{"compound": "YP (100) [Fm-3m]/Ni3Se2 (10-11) [R32] junction", "method": "r2SCAN+rVV10", "work of separation per unit area [J/m^2]": 0.97, "d_min (film–substrate) [Å]": 2.22, "Φ(film) − Φ(substrate) [eV]": -0.61}
{"compound": "Ti in place of Ni at the interface of NiGe(001) on Ge(001)", "system": "1.03×10¹⁴ per cm²", "method": "r2SCAN", "remark": "the contact is strongly strained; an idealized interface; this method failed its lab check", "segregation energy E_seg from the NiGe interior [eV]": -1.18}